Crystal & Space group & Case & Functional & Result \\
\hline
AuZn5 & P-62m & (10-10) surface, 12.4 Å film & HSE06 hybrid DFT & vacuum work function 3.75 eV \\
tetragonal CdZr (0 0 1) surface & P4/nmm & 8.9-Å-thick slab & r2SCAN meta-GGA & vacuum work function 3.93 eV \\
triclinic Cd$_3$Zn$_3$S$_4$Se$_2$ & P1 & - & sX-LDA & calculated band gap 1.83 eV \\
tetragonal PtRh$_2$Ru & I4/mmm & - & optB86b-vdW & N(E) within ~0.2 eV of E$_F$ 1.147 states/eV per atom; average v$_F$ 4.621 10⁵ m/s \\